{"compound": "rhombohedral GeSi7", "space_group": "R-3m, No. 166", "system": "point defect As_Ge, +0.8% biaxial strain in the (0001) plane (cubic {111}), 25% As substitution", "method": "WC", "density of states within about 0.4 eV of the Fermi level [states/eV per atom]": 0.446}
{"compound": "trigonal In2Ga4AsSb5", "space_group": "P3m1, No. 156", "system": "point defect Bi_Sb (site 3 of 5), site fraction 1/15", "method": "AM05", "remark": "doubtful: it includes the strain energy of another functional's geometry", "substitution energy [eV]": 0.45}